Calculated properties

compound  system  functional  remark  result
the reaction MoBr* → Mo* + Br* on Mo(111)  -  harmonic transition-state theory on RPBE//rev-vdW-DF2  only an estimate, as no saddle converged  decadic logarithm of the forward rate coefficient in s⁻¹ at 200 °C 8.0; decadic logarithm of the forward rate coefficient in s⁻¹ at 300 °C 8.8; decadic logarithm of the forward rate coefficient in s⁻¹ at 400 °C 9.3; base-10 logarithm of the per-site reverse rate constant in s⁻¹ at 300 °C and unit coverages 9.6
reaction Ir(MeCp)(cod)* → Ir(MeCp)* + cod* on Ir(111) precovered with 0.6 (MeCp) per nm²  1.61 nm² cell, cod: 1,5-cyclooctadiene  harmonic transition-state theory on r2SCAN+rVV10//rev-vdW-DF2  the same calculation in rev-vdW-DF2 missed its lab check on clean surfaces' barriers; DFT didn't follow the whole path; may be too fast, as any rise to the separated fragments isn't counted  decadic logarithm of the forward rate coefficient in s⁻¹ at 200 °C -5.3; decadic logarithm of the forward rate coefficient in s⁻¹ at 300 °C -2.1; decadic logarithm of the forward rate coefficient in s⁻¹ at 400 °C 0.2; log10 of the reactive sticking probability at 300 °C, assuming no blocking by the layer -7.0